Calculated properties

1. (Be, Ge)-codoped w-AlN with Be on 8.33% and Ge on 8.33% of cation sites, unstressed, one Al₄₀Be₄Ge₄N₄₈ SQS, uniform polarity inversion across the flat-layer hexagonal state: r2SCAN+rVV10 average anion displacement relative to the cations 1.174 Å, path-averaged Z* per anion -2.98 e
2. polar orthorhombic (Pca21) ZrO2 with Ho on 6.25% of the cation sites and compensating vacancies on 1.56% of the O sites, stress-free, one quasi-random Zr30Ho2O63 cell, uniform polarization reversal through the tetragonal structure: r2SCAN+rVV10 average anion displacement relative to the cations 0.530 Å, path-averaged Z* per anion -1.97 e
3. polar Pca2₁ phase of HfO₂ with 6.25 cat.% La and compensating vacancies on 1.56% of O sites, ε = -3% (biaxial), (111) film, Hf₃₀La₂O₆₃ SQS supercell, uniform P reversal, spacer and polar layers trading places: r2SCAN+rVV10 average anion displacement relative to the cations 0.565 Å, path-averaged Z* per anion -1.95 e
4. polar orthorhombic (Pca21) HfO₂ with Ba on 3.12% of the cation sites and Ta on 6.25% of the cation sites, zero stress, single Hf₂₉Ta₂BaO₆₄ SQS, homogeneous polarization switching via the tetragonal phase: r2SCAN+rVV10 average anion displacement relative to the cations 0.579 Å, path-averaged Z* per anion -1.95 e